Crystal & Symmetry & Case & Functional & Remark & Result & experiment \\
\hline
NbP & P6$_{3}$/mmc & initialized in the wurtzite phase & r²SCAN & doubtful: the k-mesh, or the interpolation on it, may be too coarse & density of states within about 0.2 eV of the Fermi level 0.513 states/eV per atom; mean Fermi velocity 3.586 10⁵ m/s & - \\
AgCu$_{2}$In & Pm & - & revPBE+D3(BJ) & - & density of states within about 0.2 eV of the Fermi level 0.323 states/eV per atom & - \\
MgHfHg6 & P-6m2 & -2.25% uniaxial strain along [0001], other dimensions held & r²SCAN & - & density of states within about 0.2 eV of the Fermi level 0.430 states/eV per atom; energy relative to the unstrained cell 3.947 meV/atom; uniaxial stress, positive in tension -2.830 GPa & - \\
Fe & Fm$\bar{3}$m & - & r²SCAN & doubtful & density of states within about 0.2 eV of the Fermi level 1.602 states/eV per atom; mean Fermi velocity 3.753 10⁵ m/s & - \\
Au$_{3}$In & Pm$\bar{3}$m & - & r²SCAN & - & density of states within about 0.2 eV of the Fermi level 0.291 states/eV per atom & - \\
TiBi & Fm$\bar{3}$m & in the ScBi lattice & GGA-PBEsol & - & density of states within about 0.2 eV of the Fermi level 1.610 states/eV per atom; mean Fermi velocity 1.999 10⁵ m/s; spin polarisation near the Fermi level 64.12 %; largest spin moment on one atom 0.639 μB & - \\
rock-salt CdTe & Fm-3m & - & GGA-PBEsol & - & density of states within about 0.2 eV of the Fermi level 0.449 states/eV per atom; mean Fermi velocity 5.568 10⁵ m/s & - \\
Pt$_{3}$SSe$_{5}$ & P3m1 & (0001)-plane biaxial strain: -1.5% & PBE+D3(BJ) & - & density of states within about 0.2 eV of the Fermi level 0.223 states/eV per atom; energy relative to the unstrained cell 5.307 meV/atom; mean in-plane stress, positive in tension -2.924 GPa & - \\
BaCuP & P6$_{3}$/mmc & uniaxially strained by +1% along [0001], zero transverse strain & GGA-PBE & - & density of states within about 0.2 eV of the Fermi level 0.219 states/eV per atom & - \\
Hf$_{2}$Ti$_{7}$ & Amm2 & uniaxially strained by +3% along [100], zero transverse strain & GGA-PBE & - & density of states within about 0.2 eV of the Fermi level 1.002 states/eV per atom; energy relative to the unstrained cell 11.64 meV/atom; uniaxial stress, positive in tension 6.239 GPa & - \\
PbOS & P4/nmm & - & LDA+U & - & density of states within about 0.2 eV of the Fermi level 0.690 states/eV per atom & - \\
FeCoPdNi & Pmmm & - & PW91 & - & density of states within about 0.2 eV of the Fermi level 0.715 states/eV per atom; mean Fermi velocity 3.462 10⁵ m/s; spin polarisation near the Fermi level -59.06 %; largest spin moment on one atom 2.953 μB & - \\
PbSi4C2Ge3 & R3m & - & GFN1-xTB (tight binding) & - & density of states within about 0.2 eV of the Fermi level 0.222 states/eV per atom & - \\
Ta$_{3}$WN$_{4}$ & Imm2 & - & DFT-LDA & - & density of states within about 0.2 eV of the Fermi level 0.295 states/eV per atom & - \\
ε-TiH$_{2}$ & - & (110)-plane biaxial strain: +1% & revPBE & - & density of states within about 0.2 eV of the Fermi level 0.536 states/eV per atom; mean Fermi velocity 1.893 10⁵ m/s; energy relative to the unstrained cell 0.208 meV/atom; mean in-plane stress, positive in tension 0.107 GPa & - \\
ilmenite TiFeO3 & R-3 & - & revTPSS & - & density of states within about 0.2 eV of the Fermi level 0.312 states/eV per atom; spin polarisation near the Fermi level -100 %; largest spin moment on one atom 3.602 μB & ordered moment 4 μB (for Fe, approximate, neutron diffraction) \\
ZrVCu6 & Pmm2 & - & GGA-PBE & - & density of states within about 0.2 eV of the Fermi level 0.577 states/eV per atom & - \\
NbO2 & I41/amd & -3% biaxial strain in the (001) plane & GGA-PBEsol & - & density of states within about 0.2 eV of the Fermi level 0.202 states/eV per atom; energy relative to the unstrained cell 55.19 meV/atom; mean in-plane stress, positive in tension -26.97 GPa & - \\
Ru$_{4}$GeSi & P$\bar{6}$m2 & - & GGA-PBE & - & density of states within about 0.2 eV of the Fermi level 1.292 states/eV per atom; spin polarisation near the Fermi level -34.32 %; largest spin moment on one atom 0.603 μB & - \\
WMoC & P3m1 & - & GGA-PBEsol & - & density of states within about 0.2 eV of the Fermi level 0.462 states/eV per atom; mean Fermi velocity 6.597 10⁵ m/s & - \\
W$_{2}$NbCN$_{2}$ & Pm & - & LAK & - & density of states within about 0.2 eV of the Fermi level 0.298 states/eV per atom & - \\
KLaRu2O6 & I-42m & - & r²SCAN & - & density of states within about 0.2 eV of the Fermi level 0.271 states/eV per atom; spin polarisation near the Fermi level -91.72 %; largest spin moment on one atom 1.401 μB & - \\
MoZr$_{2}$VN$_{4}$ & P4mm & - & DFT-LDA & - & density of states within about 0.2 eV of the Fermi level 0.684 states/eV per atom; spin polarisation near the Fermi level 17.29 %; largest spin moment on one atom 0.919 μB & - \\
Nb$_{2}$Zr$_{3}$N$_{5}$ & R$\bar{3}$m & in the Hf$_{2}$Zr$_{3}$N$_{5}$ lattice & r2SCAN+rVV10+SOC & - & density of states within about 0.2 eV of the Fermi level 0.390 states/eV per atom & - \\
TaMoSe$_{4}$ & P$\bar{6}$m2 & - & DFT-LDA & - & density of states within about 0.2 eV of the Fermi level 0.439 states/eV per atom & - \\
CsCl-type NiAl & - & - & TPSS & - & density of states within about 0.2 eV of the Fermi level 0.412 states/eV per atom; mean Fermi velocity 7.056 10⁵ m/s & - \\
NbTiSiGe & Pmmm & under 10 GPa pressure & WC & - & density of states within about 0.2 eV of the Fermi level 0.582 states/eV per atom; mean Fermi velocity 4.711 10⁵ m/s & - \\
Ti$_{3}$PtAl$_{4}$ & Pm & - & MS2 & - & density of states within about 0.2 eV of the Fermi level 0.637 states/eV per atom & - \\
Pt2Ge & P63/mmc & on the lattice of Co2Ge & GGA-PBEsol & - & density of states within about 0.2 eV of the Fermi level 0.398 states/eV per atom & - \\
PdAgCu$_{2}$ & P4/mmm & in the AuAgCu$_{2}$ lattice & GGA-PBE & doubtful: it relaxed to a cell whose proportions differ from the given one's by over 8% & density of states within about 0.2 eV of the Fermi level 0.266 states/eV per atom; mean Fermi velocity 8.529 10⁵ m/s & - \\
KSnS2 & R-3m & +2% uniaxial strain along [0001] & GGA-PBEsol & - & density of states within about 0.2 eV of the Fermi level 0.719 states/eV per atom; mean Fermi velocity 2.567 10⁵ m/s; energy relative to the unstrained cell 1.576 meV/atom; uniaxial stress, positive in tension 1.072 GPa & - \\
Co$_{3}$Au & Pm$\bar{3}$m & uniaxially strained by +4.5% along [111], zero transverse strain & GGA-PBEsol & - & density of states within about 0.2 eV of the Fermi level 1.106 states/eV per atom; mean Fermi velocity 3.075 10⁵ m/s; spin polarisation near the Fermi level -75.20 %; largest spin moment on one atom 1.830 μB; energy relative to the unstrained cell 27.59 meV/atom; uniaxial stress, positive in tension 15.13 GPa & - \\